DFT results

HISS run on an N vacancy with added F near the interface of Al2O3 on Al0.25Ga0.75N(0001), 1.5 Å into the Al0.25Ga0.75N from interface 1, the Ga face, (0001), of Al0.25Ga0.75N against Al2O3 (remark: one site in one model; not checked against measurements) finished: detachment energy of fluorine as a free atom, with the charge state staying at 0 = 5.59 eV, F binding energy relative to the gas-phase atom (positive when bound, electron chemical potential at the Al0.25Ga0.75N CBM) = 4.87 eV
HSE06 run on a Ga dangling bond (backed by three As) with added F near the interface of HfO2 on GaAs(110), 0.9 Å into the GaAs from interface 1, the upper (110) face of GaAs against HfO2 (remark: one site in one model; the site was built around H, so may be tight; a lower structure may be missing; the passivant also bonds to other atoms; not checked against measurements) finished: detachment energy of fluorine as a free atom, with the charge state staying at 0 = 5.87 eV, F binding energy E_b (free-atom reference, E_F at the GaAs VBM, positive = bound) = 4.84 eV, binding energy relative to an isolated F atom with the Fermi level at midgap of GaAs (positive = bound) = 5.47 eV, F binding energy relative to the gas-phase atom (positive when bound, electron chemical potential at the GaAs CBM) = 5.70 eV
HSE06 run on near-interfacial V_O defect with one F atom added, a-La2O3 on a-HfO2, 0.5 Å into the amorphous HfO2 from interface 1 (remark: one site in one model; a lower structure may be missing; not checked against measurements) finished: binding energy with respect to atomic F (positive = exothermic binding) at E_F = E_V of amorphous La2O3 = 3.18 eV, binding energy E_b referenced to an isolated F atom, positive for a bound state, for the Fermi level at the middle of the amorphous La2O3 band gap = 5.55 eV
HSE06 run on near-interfacial V_O defect with one F atom added, a-ZrO2 on a-Al2O3, 0.6 Å into the amorphous ZrO2 from interface 1 (remark: one site in one model; a lower structure may be missing; not checked against measurements) finished: binding energy with respect to atomic F (positive = exothermic binding) at E_F = E_V of amorphous ZrO2 = 2.19 eV, binding energy E_b referenced to an isolated F atom, positive for a bound state, for the Fermi level at the middle of the amorphous ZrO2 band gap = 4.72 eV
HISS run on •N≡Ga3 dangling bond with an added F, near the interface of Si3N4 on polar-face GaN, 1.0 Å into the GaN from interface 2, the N face, (000-1), of GaN against Si3N4 (remark: one site in one model; the site was built around H, so may be tight; a lower structure may be missing; a nearby site is lower; a lower state of another sort isn't counted; not checked against measurements) finished: detachment energy of fluorine as a free atom, with the charge state staying at 0 = 2.64 eV, F binding energy E_b (free-atom reference, E_F at the GaN VBM, positive = bound) = 2.64 eV
r²SCAN run on near-interfacial V_O defect with one F atom added, a-HfO2 on a-Al2O3, 1.9 Å into the amorphous HfO2 from interface 1 (remark: one site in one model; the defect moves or rebonds away from this site; a lower structure may be missing; a nearby site is lower; a lower state of another sort isn't counted; not checked against measurements) finished: binding energy with respect to atomic F (positive = exothermic binding) at E_F = E_V of amorphous HfO2 = 2.64 eV, binding energy E_b referenced to an isolated F atom, positive for a bound state, for the Fermi level at the middle of the amorphous HfO2 band gap = 4.86 eV
HSE06 run on N vacancy plus F close to the interface between SiO2 and a polar face of GaN, 1.3 Å into the GaN from interface 1, the Ga face, (0001), of GaN against SiO2 (remark: one site in one model; the defect moves or rebonds away from this site; includes a wider rearrangement of the stack; its rebonding leaves an atom further out short of a bond; not checked against measurements) finished: detachment energy of fluorine as a free atom, with the charge state staying at +2 = 4.49 eV
HISS run on F-decorated V_O near the interface between amorphous SiO2 and monolayer MoS2, 1.8 Å into the amorphous SiO2 from interface 1 (remark: one site in one model; includes a wider rearrangement of the stack; not checked against measurements) finished: detachment energy of fluorine as a free atom, with the charge state staying at +1 = 7.02 eV, detachment energy of fluorine as a free atom, with the charge state staying at 0 = 4.73 eV, binding energy of F relative to the free atom (positive = bound), Fermi energy at the valence band edge of monolayer MoS2 = 5.84 eV, passivation energy relative to a free F atom (positive for binding), mid-gap Fermi level of monolayer MoS2 = 5.51 eV, energy released on binding a free F atom, Fermi level at the conduction band minimum of monolayer MoS2 = 4.73 eV